First-principles data

## the gas-phase protolysis HfF4 + PH3 → Hf(PH2)F3 + HF
ωB97M-V//ωB97X-D3(BJ) results
Eckart tunnelling correction κ for the highest-energy TS at 100 °C: 1
Eckart tunnelling correction κ for the highest-energy TS at 200 °C: 1
Eckart tunnelling correction κ for the highest-energy TS at 300 °C: 1
Eckart tunnelling correction κ for the highest-energy TS at 400 °C: 1

## ligand redistribution MoOCl₄(g) + In(CH₃)₃(g) → MoO(CH₃)Cl₃(g) + In(CH₃)₂Cl(g)
ωB97M-V//ωB97X-D3(BJ) results
Eckart tunnelling correction κ for the highest-energy TS at 100 °C: 1
Eckart tunnelling correction κ for the highest-energy TS at 200 °C: 1
Eckart tunnelling correction κ for the highest-energy TS at 300 °C: 1
Eckart tunnelling correction κ for the highest-energy TS at 400 °C: 1

## the gas-phase protolysis Pt(CH3)(cod)F + HF → Pt(cod)F2 + CH4, cod: 1,5-cyclooctadiene
ωB97M-V//ωB97X-D3(BJ) results
Eckart tunnelling correction κ for the highest-energy TS at 100 °C: 2
Eckart tunnelling correction κ for the highest-energy TS at 200 °C: 1.5
Eckart tunnelling correction κ for the highest-energy TS at 300 °C: 1.3
Eckart tunnelling correction κ for the highest-energy TS at 400 °C: 1.2

## ligand redistribution SiHCl₂CH₂CH₃(g) + Zn(C₂H₅)₂(g) → SiCl₂(CH₂CH₃)₂(g) + ZnH(C₂H₅)(g)
ωB97M-V//ωB97X-D3(BJ) results
Eckart tunnelling correction κ for the highest-energy TS at 100 °C: 1
Eckart tunnelling correction κ for the highest-energy TS at 200 °C: 1
Eckart tunnelling correction κ for the highest-energy TS at 300 °C: 1
Eckart tunnelling correction κ for the highest-energy TS at 400 °C: 1